Computed values

We ran rev-vdW-DF2//r²SCAN+rVV10 on the reaction Ta(NtBu)(NMe2)3 → Ta(NtBu)(NMe2)2* + NMe2* (Ta(NtBu)(NMe2)3 = (tert-butylimido)tris(dimethylamido)tantalum) at a full inhibitor layer of (dimethylamino)trimethylsilane (bound by SiMe3(NMe2) → SiC5H14N* + ½ H2; 1.9 per nm²) on bare Ru(0001) surface (1.57 nm² cell) (remark: not checked against measurements; the inhibitors move aside, over an unknown barrier) and found that its reaction energy (from the separated reactants to the adsorbed products) is 1.52 eV.
When the elementary step *N2H4 → 2 *NH2 on Mo(110) in the presence of 1.7 preadsorbed (CH3)3CN species per nm² (1.75 nm² cell) is calculated with optB88-vdW//rev-vdW-DF2 (remark: not checked against measurements), the reaction energy (each species adsorbed separately) is -2.81 eV.